formula; symmetry; functional; result
TaNbMnB4; Imm2; r²SCAN; "nearest neighbours (B–B) 1.79 Å; nearest neighbours (Mn–B) 2.22 Å; nearest neighbours (Ta–B) 2.36 Å; nearest neighbours (Nb–B) 2.41 Å"
Ba2Ag2CoO2Se2; I4/mmm; r²SCAN; "nearest neighbours (Co–O) 2.08 Å; nearest neighbours (Ba–O) 2.75 Å; nearest neighbours (Ag–Se) 2.76 Å"
Ta5Nb4In2; C2/m; r²SCAN; "nearest neighbours (Ta–Nb) 2.79 Å; nearest neighbours (Ta–Ta) 2.84 Å; nearest neighbours (Ta–In) 2.93 Å"
BaSrCa2Zn; P4/mmm; r²SCAN; "nearest neighbours (Ca–Zn) 3.01 Å; nearest neighbours (Sr–Zn) 3.13 Å; nearest neighbours (Ba–Sr) 4.26 Å"
Pr3Si2S8Cl; C2/c; r²SCAN; "nearest neighbours (Si–S) 2.11 Å; nearest neighbours (Pr–S) 2.90 Å; nearest neighbours (Pr–Cl) 2.92 Å"
Hf3ZrNi2; Cmcm; r²SCAN; "nearest neighbours (Ni–Ni) 2.61 Å; nearest neighbours (Hf–Ni) 2.69 Å; nearest neighbours (Zr–Ni) 2.79 Å"
La2NCl2F; Ibam; r²SCAN; "nearest neighbours (La–N) 2.33 Å; nearest neighbours (La–F) 2.57 Å; nearest neighbours (La–Cl) 3.14 Å"
Hf2ZrInN; P4/mmm; r²SCAN; "nearest neighbours (Hf–N) 2.18 Å; nearest neighbours (Zr–N) 2.37 Å; nearest neighbours (Zr–In) 3.08 Å"